Task: estimate the r2SCAN meta-GGA result for a (112)-oriented surface of Sr2Cu3O4Br2 (I4/mmm, No. 139) (Cu2O2 termination above Sr).
Answer: work function Φ 4.4 eV

Q: What does r2SCAN meta-GGA give for a (10-11)-oriented surface of Ba3O2S (P-3m1, No. 164) (half a plane of Ba termination above O, Ba and S)?
A: The displacement of surface barium atoms away from the middle of the slab is -0.31 Å.

Task: estimate the r2SCAN meta-GGA result for a neutral beryllium-site vacancy in Zn3BeS4 (I-42m, No. 121) (Be-rich).
Answer: formation enthalpy 5.1 eV

Task: estimate the r2SCAN meta-GGA result for a (001)-oriented surface of CaLaCo2Ge4 (Amm2, No. 38) (Ge termination above La).
Answer: work function Φ 4.3 eV

Q: What does r2SCAN+rVV10 give for a (011)-oriented surface of SnSO4 (P-1, No. 2) (Sn termination above 2 O)?
A: The depth of empty surface states below the conduction band minimum is 0.27 eV and the scalar surface stress ½ Tr f (positive if tensile) is -0.1 N/m.

Q: What does r2SCAN+rVV10 with HSE06 band edges give for antisite sulfur on the tin sublattice in SnGeS3 (P21/c, No. 14) (in the growth that favours it most) (remark: further charges may be stable)?
A: The midgap formation energy is 1.99 eV.

Q: What does r2SCAN meta-GGA give for a (101)-oriented surface of MgHfZrPd (P4mm, No. 99) (half a plane of Hf termination above Zr)?
A: The work function Φ is 3.5 eV.

Task: estimate the r2SCAN with HSE06 band edges result for a nitrogen interstitial in Ba2VN3 (Cmce, No. 64) (remark: further charges may be stable).
Answer: E_ZPL (hole capture, initial charge -1) 1.73 eV, relaxation energy for hole capture in charge state -1 0.55 eV, ⟨ħω⟩ (h⁺ capture, initial q = -1) 85 meV, classical barrier ΔEb for non-radiative hole capture in the -1 charge state 0.64 eV, peak emission energy Eem for hole capture at charge -1 (if radiative) 1.18 eV and photoluminescence linewidth at 300 K for recombination of a valence-band hole with the defect in charge state -1 0.53 eV

Q: What does r2SCAN meta-GGA give for the (001) surface of YWN3 (C2/c) (ending in N over 2 N, from the bulk band edges)?
A: The valence band maximum below the vacuum level is 6.2 eV.

Q: What does r2SCAN with HSE06 band edges give for chromium substituting for copper in CuBSe2 (Pna21, No. 33) (remark: further charges may be stable)?
A: The charge-state transition level (+/0) referenced to the VBM is 0.67 eV and the charge-state transition level (+/0) under the CBM is 1.93 eV.

Q: What does r2SCAN+rVV10 give for a (10-1)-oriented surface of CaLa5Te6 (C2/m, No. 12) (CaLa5Te6 termination above CaLa5Te6)?
A: The specific surface energy is 0.6 J m⁻².

Q: What does r2SCAN meta-GGA give for a vacancy of Si next to a vacancy of Si in 4H-SiC (P63mc) (remark: v_Si–v_Si(-3) can rearrange into a lower defect; the host may rearrange around v_Si–v_Si(-3); v_Si can rearrange into a lower defect)?
A: The association energy (V_Si′′ + V_Si′ → (V_Si–V_Si)′′′, energy cost of separating the pair) is -0.83 eV.

Q: What does r2SCAN meta-GGA give for a (111)-oriented surface of orthorhombic Ag2SO4 (Fddd, No. 70) (Ag termination above O)?
A: The calculated forbidden gap width at the crystal surface is 1.69 eV.

Task: estimate the r2SCAN with HSE06 band edges result for Mg on Te's site in MgTeO4 (P2/c) (in equilibrium with the phases into which the crystal would decompose) (remark: further charges may be stable).
Answer: formation energy (charge 0, Fermi level at VBM) 6.68 eV, formation energy (charge -1, Fermi level at VBM) 8.17 eV, formation energy (charge -2, Fermi level at VBM) 10.36 eV, formation energy (charge -3, Fermi level at VBM) 14.11 eV and formation energy (charge -4, Fermi level at VBM) 18.48 eV

Q: What does r2SCAN meta-GGA give for the complex formed by sulfur substituting for phosphorus and beryllium substituting for indium in cubic InP (F-43m, No. 216)?
A: The energy of the lowest-lying structure found with net charge 0 and pair distance 4.9 Å, referenced to the closest pair is 0.09 eV.

Task: estimate the r2SCAN with HSE06 band edges result for fluorine substituting for oxygen in Y4Al2O9 (P21/c, No. 14) (site 4e at 0.19 0.0 0.61, in the growth that favours it most) (remark: further charges may be stable).
Answer: midgap formation energy -1.25 eV